hexagonal Zr2S in #194, Sn dopant on a Zr site (Sn_{Zr}), 1 of 16 replaced by DFT-r2SCAN => electronic DOS in a window of about ±0.4 eV centered on the Fermi energy 0.473 states/eV per atom
tetragonal LaYBi in #139 by DFT-PBEsol => electronic DOS in a window of about ±0.4 eV centered on the Fermi energy 0.980 states/eV per atom
trigonal Nb3Mn7FeIn in #156, Sc dopant on a Nb site (Sc_{Nb}) (next to 3 In, 12 Mn and 1 Nb), 1 of 9 replaced by DFT-PBEsol => electronic DOS in a window of about ±0.4 eV centered on the Fermi energy 1.216 states/eV per atom
cubic TiVMoCo in #216, neutral Co on the Mo site (Co_{Mo}), 32-atom host supercell by TM => electronic DOS in a window of about ±0.4 eV centered on the Fermi energy 0.754 states/eV per atom, spin polarization around the Fermi energy 30.65 %, total spin magnetic moment of the cell 3.793 Bohr magnetons, max. atomic spin moment ms 1.320 Bohr magnetons
triclinic Fe9O10 in #2, neutral Fe interstitial (Fe_{i}), 38-atom host supercell by r2SCAN+rVV10 (remark: not the ground state) => electronic DOS in a window of about ±0.4 eV centered on the Fermi energy 0.350 states/eV per atom, spin polarization around the Fermi energy -99.96 %, total spin magnetic moment of the cell 78 Bohr magnetons, max. atomic spin moment ms 3.665 Bohr magnetons
monoclinic Y4InS2 in #11, Ge dopant on an In site (Ge_{In}), 1 of 4 replaced by DFT-HSE06 => electronic DOS in a window of about ±0.4 eV centered on the Fermi energy 0.495 states/eV per atom
tetragonal Mg4Au5Cu in #123, Mn dopant on a Mg site (Mn_{Mg}) (14-fold site), Mn doping level: 25% by LAK => electronic DOS in a window of about ±0.4 eV centered on the Fermi energy 0.283 states/eV per atom, spin polarization around the Fermi energy -6.86 %, total spin magnetic moment of the cell 4.286 Bohr magnetons, max. atomic spin moment ms 4.176 Bohr magnetons
HfRuSb in F-43m by SOGGA => electronic DOS in a window of about ±0.4 eV centered on the Fermi energy 1.021 states/eV per atom
MoVS3Se in P3m1 by rVV10 => electronic DOS in a window of about ±0.4 eV centered on the Fermi energy 0.248 states/eV per atom, spin polarization around the Fermi energy -33.68 %, max. atomic spin moment ms 0.816 Bohr magnetons
orthorhombic Ti2O3 in #71, Zr dopant on a Ti site (Zr_{Ti}), Zr doping level: 7.14% by DFT-PBEsol => electronic DOS in a window of about ±0.4 eV centered on the Fermi energy 0.447 states/eV per atom
orthorhombic Nb4WCr3N4 in #38, neutral Cr monovacancy (V_{Cr}) (14-fold site), 24-atom host supercell by BEEF-vdW => electronic DOS in a window of about ±0.4 eV centered on the Fermi energy 0.481 states/eV per atom
tetragonal Y2ZnSb4 in #115, neutral Zn on the Sb site (Zn_{Sb}) (site 2 of 3), 28-atom host supercell by HISS => electronic DOS in a window of about ±0.4 eV centered on the Fermi energy 0.221 states/eV per atom